{"compound": "gaseous AlH2(CF3)", "system": "name: dihydrido(trifluoromethyl)aluminium", "method": "ωB97M-V without VV10//ωB97X-D3(BJ)", "remark": "not checked against measurements", "mean static electronic polarizability [Å³]": 6.54}
{"compound": "gaseous SbHMe", "system": "name: hydrido(methyl)antimony", "method": "ωB97M-V without VV10//ωB97X-D3(BJ)", "remark": "not checked against measurements", "mean static electronic polarizability [Å³]": 8.83}
{"compound": "gaseous Ta(NtBu)(NMe2)3", "system": "name: (tert-butylimido)tris(dimethylamido)tantalum", "method": "ωB97M-V without VV10//ωB97X-D3(BJ)", "remark": "not checked against measurements", "mean static electronic polarizability [Å³]": 31.2}
{"compound": "gaseous SiCl2(CO)", "system": "name: carbonyldichlorosilicon", "method": "ωB97M-V without VV10//ωB97X-D3(BJ)", "remark": "not checked against measurements", "mean static electronic polarizability [Å³]": 10.8}
{"compound": "gaseous InCl2(OH)", "system": "name: dichloro(hydroxo)indium", "method": "ωB97M-V without VV10//ωB97X-D3(BJ)", "remark": "not checked against measurements", "mean static electronic polarizability [Å³]": 9.87}
{"compound": "gaseous C6H5I", "system": "name: iodobenzene", "method": "ωB97M-V without VV10//ωB97X-D3(BJ)", "remark": "not checked against measurements", "mean static electronic polarizability [Å³]": 15.6}
{"compound": "gaseous Ir(hfac)(C2H4)2", "system": "name: bis(ethylene)(hexafluoroacetylacetonato)iridium", "method": "ωB97M-V without VV10//ωB97X-D3(BJ)", "remark": "not checked against measurements", "mean static electronic polarizability [Å³]": 23.9}
{"compound": "gaseous WO2H", "system": "name: hydridodioxotungsten", "method": "ωB97M-V without VV10//ωB97X-D3(BJ)", "remark": "not checked against measurements", "mean static electronic polarizability [Å³]": 6.97}
{"compound": "gaseous Ta(iPr)Cl4", "system": "name: tetrachloro(isopropyl)tantalum", "method": "ωB97M-V without VV10//ωB97X-D3(BJ)", "remark": "not checked against measurements", "mean static electronic polarizability [Å³]": 20.7}
{"compound": "gaseous Fe(OH)2", "system": "name: dihydroxoiron", "method": "ωB97M-V without VV10//ωB97X-D3(BJ)", "remark": "not checked against measurements", "mean static electronic polarizability [Å³]": 5.23}
{"compound": "gaseous AsH2Et", "system": "name: ethylarsine", "method": "ωB97M-V without VV10//ωB97X-D3(BJ)", "remark": "not checked against measurements", "mean static electronic polarizability [Å³]": 8.93}
{"compound": "gaseous MnOBr2", "system": "name: dibromooxomanganese", "method": "ωB97M-V without VV10//ωB97X-D3(BJ)", "remark": "not checked against measurements", "mean static electronic polarizability [Å³]": 12.0}
{"compound": "gaseous TiHF", "system": "name: fluorohydridotitanium", "method": "ωB97M-V without VV10//ωB97X-D3(BJ)", "remark": "not checked against measurements", "mean static electronic polarizability [Å³]": 8.53}
{"compound": "gaseous Pt(MeCp)", "system": "name: (methylcyclopentadienyl)platinum", "method": "ωB97M-V without VV10//ωB97X-D3(BJ)", "remark": "not checked against measurements", "mean static electronic polarizability [Å³]": 16.4}
{"compound": "gaseous TeS", "system": "name: tellurium monosulfide", "method": "ωB97M-V without VV10//ωB97X-D3(BJ)", "remark": "not checked against measurements", "mean static electronic polarizability [Å³]": 9.21}
{"compound": "gaseous InF3(PMe3)", "system": "name: trifluoro(trimethylphosphine)indium", "method": "ωB97M-V without VV10//ωB97X-D3(BJ)", "remark": "not checked against measurements", "mean static electronic polarizability [Å³]": 14.1}
{"compound": "gaseous Ni(CO)(CNMe)", "system": "name: carbonyl(methyl isocyanide)nickel", "method": "ωB97M-V without VV10//ωB97X-D3(BJ)", "remark": "not checked against measurements", "mean static electronic polarizability [Å³]": 13.4}
{"compound": "gaseous Ir(acac)(CO)", "system": "name: (acetylacetonato)(carbonyl)iridium", "method": "ωB97M-V without VV10//ωB97X-D3(BJ)", "remark": "not checked against measurements", "mean static electronic polarizability [Å³]": 19.0}
{"compound": "gaseous Sb(SH)", "system": "name: (sulfanyl)antimony", "method": "ωB97M-V without VV10//ωB97X-D3(BJ)", "remark": "not checked against measurements", "mean static electronic polarizability [Å³]": 9.96}
{"compound": "gaseous IrH(CO)3", "system": "name: tricarbonylhydridoiridium", "method": "ωB97M-V without VV10//ωB97X-D3(BJ)", "remark": "not checked against measurements", "mean static electronic polarizability [Å³]": 12.8}
{"compound": "gaseous TaH3", "system": "name: tantalum trihydride", "method": "ωB97M-V without VV10//ωB97X-D3(BJ)", "remark": "not checked against measurements", "mean static electronic polarizability [Å³]": 8.15}
{"compound": "gaseous TiCp(NMe2)", "system": "name: (cyclopentadienyl)(dimethylamido)titanium", "method": "ωB97M-V without VV10//ωB97X-D3(BJ)", "remark": "not checked against measurements", "mean static electronic polarizability [Å³]": 18.8}
{"compound": "gaseous YCl2(OEt)", "system": "name: dichloro(ethoxo)yttrium", "method": "ωB97M-V without VV10//ωB97X-D3(BJ)", "remark": "not checked against measurements", "mean static electronic polarizability [Å³]": 14.2}
{"compound": "gaseous GeF(NH2)", "system": "name: amidofluorogermanium", "method": "ωB97M-V without VV10//ωB97X-D3(BJ)", "remark": "not checked against measurements", "mean static electronic polarizability [Å³]": 6.12}
{"compound": "gaseous ZrCl4(AsH3)", "system": "name: (arsine)tetrachlorozirconium", "method": "ωB97M-V without VV10//ωB97X-D3(BJ)", "remark": "not checked against measurements", "mean static electronic polarizability [Å³]": 19.6}
{"compound": "gaseous BH2(OMe)", "system": "name: methoxyborane", "method": "ωB97M-V without VV10//ωB97X-D3(BJ)", "remark": "not checked against measurements", "mean static electronic polarizability [Å³]": 5.04}
{"compound": "gaseous GeH2(NMe2)", "system": "name: (dimethylamido)dihydridogermanium", "method": "ωB97M-V without VV10//ωB97X-D3(BJ)", "remark": "not checked against measurements", "mean static electronic polarizability [Å³]": 11.3}
{"compound": "gaseous GaEt", "system": "name: ethylgallium", "method": "ωB97M-V without VV10//ωB97X-D3(BJ)", "remark": "not checked against measurements", "mean static electronic polarizability [Å³]": 9.90}
{"compound": "gaseous SnCl2(NHMe2)", "system": "name: dichloro(dimethylamine)tin", "method": "ωB97M-V without VV10//ωB97X-D3(BJ)", "remark": "not checked against measurements", "mean static electronic polarizability [Å³]": 16.1}
{"compound": "gaseous GaHF2", "system": "name: difluorohydridogallium", "method": "ωB97M-V without VV10//ωB97X-D3(BJ)", "remark": "not checked against measurements", "mean static electronic polarizability [Å³]": 3.94}
{"compound": "gaseous WBr2", "system": "name: tungsten dibromide", "method": "ωB97M-V without VV10//ωB97X-D3(BJ)", "remark": "not checked against measurements", "mean static electronic polarizability [Å³]": 13.3}
{"compound": "gaseous BBr3(OMe2)", "system": "name: tribromo(dimethyl ether)boron", "method": "ωB97M-V without VV10//ωB97X-D3(BJ)", "remark": "not checked against measurements", "mean static electronic polarizability [Å³]": 16.2}